At the RPBE level, Si at an Al site of the [-111] Σ7 (321) symmetric tilt grain boundary in NiAl with the CsCl structure (1 solute atom per 0.92 nm²) (remark: not checked against measurements) shows a segregation energy from a substitutional site in bulk NiAl (negative if bound) (most stable site) of -0.48 eV.